{"formula": "BeCd₅Se₄Te₂", "sg": "P3m1, trigonal", "xc": "DFT-PBEsol", "C44 [GPa]": 12.26, "ν_H": 0.391, "longitudinal acoustic velocity (polycrystalline average) [km/s]": 3.392, "isotropic aggregate V_S [km/s]": 1.438, "θ_D^el [K]": 158.8}
{"formula": "COSe", "sg": "R3m", "case": "on the lattice of COS", "xc": "SevenNet-l3i5+D3(BJ) (machine-learned potential)", "C44 [GPa]": 2.25, "ν_H": 0.291}
{"formula": "BrLaNiO₆", "sg": "P312, trigonal", "case": "in the unit cell of LaNiO₆I", "xc": "CHGNet 0.3.0 (machine-learned potential)", "C44 [GPa]": 28.23, "ν_H": 0.332, "longitudinal acoustic velocity (polycrystalline average) [km/s]": 4.917, "isotropic aggregate V_S [km/s]": 2.467, "θ_D^el [K]": 343.5}
{"formula": "CsCuGeF6", "sg": "P312", "xc": "PET-MAD-S 1.6 (machine-learned potential)", "C44 [GPa]": 12.26, "ν_H": 0.420, "longitudinal acoustic velocity (polycrystalline average) [km/s]": 3.160, "isotropic aggregate V_S [km/s]": 1.175, "θ_D^el [K]": 150.3}
{"formula": "1T-Se₂V", "case": "at 0.5 GPa", "xc": "DFT (LDA)", "remark": "doubtful", "C44 [GPa]": 26.92, "ν_H": 0.224}
{"formula": "NW₂", "sg": "P3̄1m, trigonal", "case": "in the unit cell of Cr₂N", "xc": "MACE-MPA-0 (machine-learned potential)", "C44 [GPa]": 268.0, "ν_H": 0.393, "longitudinal acoustic velocity (polycrystalline average) [km/s]": 7.175, "isotropic aggregate V_S [km/s]": 3.012, "θ_D^el [K]": 481.5}
{"formula": "NbRu₃Sn₂V", "sg": "R3m, rhombohedral", "xc": "PET-OMAD-S (machine-learned potential)", "C44 [GPa]": 80.66, "ν_H": 0.324, "longitudinal acoustic velocity (polycrystalline average) [km/s]": 5.510, "isotropic aggregate V_S [km/s]": 2.813, "θ_D^el [K]": 368.4}
{"formula": "AgCu₂Fe", "sg": "I4̄m2, tetragonal", "xc": "EAM (force field)", "C44 [GPa]": 43.76, "ν_H": 0.399, "longitudinal acoustic velocity (polycrystalline average) [km/s]": 3.972, "isotropic aggregate V_S [km/s]": 1.627, "θ_D^el [K]": 229.6}
{"formula": "NbV₅W₄", "sg": "P4/mmm, tetragonal", "case": "in the unit cell of NbW₄Mo₅", "xc": "PET-OMat-S (machine-learned potential)", "C44 [GPa]": 20.82, "ν_H": 0.411, "longitudinal acoustic velocity (polycrystalline average) [km/s]": 4.378, "isotropic aggregate V_S [km/s]": 1.700, "θ_D^el [K]": 226.9}
{"formula": "La2Co2Ge", "sg": "R-3m", "xc": "MACE-MPA-0 (machine-learned potential)", "remark": "doubtful: the cell is unstable against strain in DFT", "C44 [GPa]": 11.93, "ν_H": 0.320, "longitudinal acoustic velocity (polycrystalline average) [km/s]": 3.576, "isotropic aggregate V_S [km/s]": 1.842, "θ_D^el [K]": 214.1}
{"formula": "Pd₄Si₃Sr₂", "sg": "I4̄m2, tetragonal", "xc": "PET-OMat-S (machine-learned potential)", "C44 [GPa]": 29.19, "ν_H": 0.348, "longitudinal acoustic velocity (polycrystalline average) [km/s]": 4.351, "isotropic aggregate V_S [km/s]": 2.102, "θ_D^el [K]": 257.6}
{"formula": "FePtPd2", "sg": "P3m1", "xc": "SevenNet-l3i5 (machine-learned potential)", "C44 [GPa]": 29.77, "ν_H": 0.370, "longitudinal acoustic velocity (polycrystalline average) [km/s]": 4.362, "isotropic aggregate V_S [km/s]": 1.979, "θ_D^el [K]": 271.7}
{"formula": "BiKNaRb", "sg": "P6₃mc, hexagonal", "xc": "PET-MAD-S 1.6 (machine-learned potential)", "C44 [GPa]": 7.98, "ν_H": 0.131, "longitudinal acoustic velocity (polycrystalline average) [km/s]": 2.452, "isotropic aggregate V_S [km/s]": 1.598, "θ_D^el [K]": 150.0}
{"formula": "AgO₂Sb", "sg": "R3̄m, rhombohedral", "xc": "DFT-HSE06", "C44 [GPa]": -0.46}
{"formula": "MgNiSc₂", "sg": "P4/mmm, tetragonal", "xc": "MACE-MPA-0 (machine-learned potential)", "C44 [GPa]": 42.07, "ν_H": 0.286, "longitudinal acoustic velocity (polycrystalline average) [km/s]": 5.239, "isotropic aggregate V_S [km/s]": 2.867, "θ_D^el [K]": 351.9}
{"formula": "CoP2O6", "sg": "P-31m", "case": "on the lattice of CoAs2O6", "xc": "SevenNet-l3i5 (machine-learned potential)", "C44 [GPa]": 24.59, "ν_H": 0.272, "longitudinal acoustic velocity (polycrystalline average) [km/s]": 5.731, "isotropic aggregate V_S [km/s]": 3.205, "θ_D^el [K]": 487.7}
{"formula": "NbSi3C4", "sg": "R3m", "xc": "SevenNet-l3i5 (machine-learned potential)", "C44 [GPa]": 55.35, "ν_H": 0.297, "longitudinal acoustic velocity (polycrystalline average) [km/s]": 8.637, "isotropic aggregate V_S [km/s]": 4.639, "θ_D^el [K]": 684.5}
{"formula": "Al₂Ni₃PdTi₂", "sg": "P3m1, trigonal", "xc": "PET-OMat-S (machine-learned potential)", "C44 [GPa]": 36.93, "ν_H": 0.344, "longitudinal acoustic velocity (polycrystalline average) [km/s]": 5.841, "isotropic aggregate V_S [km/s]": 2.851, "θ_D^el [K]": 395.4}
{"formula": "RbMnVF6", "sg": "P312", "xc": "MACE-MPA-0 (machine-learned potential)", "C44 [GPa]": 8.23, "ν_H": 0.301, "longitudinal acoustic velocity (polycrystalline average) [km/s]": 3.680, "isotropic aggregate V_S [km/s]": 1.964, "θ_D^el [K]": 245.8}
{"formula": "C₃Si₂Zr₅", "sg": "R3̄m, rhombohedral", "case": "in the unit cell of Zr₅Ga₂C₃", "xc": "DFT-r2SCAN", "C44 [GPa]": 101.2, "ν_H": 0.205, "longitudinal acoustic velocity (polycrystalline average) [km/s]": 6.966, "isotropic aggregate V_S [km/s]": 4.244, "θ_D^el [K]": 551.0}
{"formula": "MgNdNi₂P₂", "sg": "P3̄m1, trigonal", "xc": "SevenNet-l3i5 (machine-learned potential)", "C44 [GPa]": 54.76, "ν_H": 0.330, "longitudinal acoustic velocity (polycrystalline average) [km/s]": 5.698, "isotropic aggregate V_S [km/s]": 2.871, "θ_D^el [K]": 382.7}
{"formula": "AgLiP₂Sr₂", "sg": "P6̄m2, hexagonal", "case": "in the unit cell of LiBa₂AgP₂", "xc": "SOGGA11", "C44 [GPa]": 20.52, "ν_H": 0.171, "longitudinal acoustic velocity (polycrystalline average) [km/s]": 4.083, "isotropic aggregate V_S [km/s]": 2.573, "θ_D^el [K]": 282.7}
{"formula": "Ru7Ir", "sg": "P-6m2", "xc": "MACE-MPA-0 (machine-learned potential)", "C44 [GPa]": 185.1, "ν_H": 0.255, "longitudinal acoustic velocity (polycrystalline average) [km/s]": 6.947, "isotropic aggregate V_S [km/s]": 3.984, "θ_D^el [K]": 547.6}
{"formula": "AgCoCu₅", "sg": "R3m, rhombohedral", "xc": "SevenNet-0 (machine-learned potential)", "C44 [GPa]": 32.89, "ν_H": 0.362, "longitudinal acoustic velocity (polycrystalline average) [km/s]": 4.420, "isotropic aggregate V_S [km/s]": 2.056, "θ_D^el [K]": 295.4}
{"formula": "YCuPb", "sg": "P63/mmc", "xc": "SevenNet-0 (machine-learned potential)", "C44 [GPa]": 22.82, "ν_H": 0.367, "longitudinal acoustic velocity (polycrystalline average) [km/s]": 3.249, "isotropic aggregate V_S [km/s]": 1.488, "θ_D^el [K]": 176.1}
{"formula": "ordered Sc₀.₈Al₀.₂N", "sg": "I4/m, tetragonal", "xc": "MACE-MPA-0 (machine-learned potential)", "C44 [GPa]": 169.3, "ν_H": 0.215, "longitudinal acoustic velocity (polycrystalline average) [km/s]": 9.912, "isotropic aggregate V_S [km/s]": 5.972, "θ_D^el [K]": 886.8}
{"formula": "FeMn₂MoO₆", "sg": "R3, rhombohedral", "xc": "MACE-MPA-0 (machine-learned potential)", "C44 [GPa]": 29.31, "ν_H": 0.364, "longitudinal acoustic velocity (polycrystalline average) [km/s]": 5.538, "isotropic aggregate V_S [km/s]": 2.563, "θ_D^el [K]": 374.8}
{"formula": "Co4Sn", "sg": "R-3m", "xc": "PET-OMat-S (machine-learned potential)", "C44 [GPa]": 59.45, "ν_H": 0.385, "longitudinal acoustic velocity (polycrystalline average) [km/s]": 4.547, "isotropic aggregate V_S [km/s]": 1.966, "θ_D^el [K]": 278.2}
{"formula": "Ca4SbAsBr2", "sg": "I-4m2", "xc": "PET-OMat-S (machine-learned potential)", "C44 [GPa]": 15.80, "ν_H": 0.231, "longitudinal acoustic velocity (polycrystalline average) [km/s]": 3.719, "isotropic aggregate V_S [km/s]": 2.199, "θ_D^el [K]": 232.1}
{"formula": "InNi₅", "sg": "P6̄2m, hexagonal", "xc": "MACE-MPA-0 (machine-learned potential)", "C44 [GPa]": 60.00, "ν_H": 0.326, "longitudinal acoustic velocity (polycrystalline average) [km/s]": 5.059, "isotropic aggregate V_S [km/s]": 2.570, "θ_D^el [K]": 370.6}
{"formula": "As₂In₂Sr", "sg": "R3̄m, rhombohedral", "xc": "SevenNet-l3i5 (machine-learned potential)", "C44 [GPa]": 16.65, "ν_H": 0.283, "longitudinal acoustic velocity (polycrystalline average) [km/s]": 3.540, "isotropic aggregate V_S [km/s]": 1.946, "θ_D^el [K]": 209.1}
{"formula": "Co3PtCu", "sg": "R3m", "xc": "EAM (force field)", "C44 [GPa]": 48.92, "ν_H": 0.351, "longitudinal acoustic velocity (polycrystalline average) [km/s]": 4.390, "isotropic aggregate V_S [km/s]": 2.104, "θ_D^el [K]": 306.9}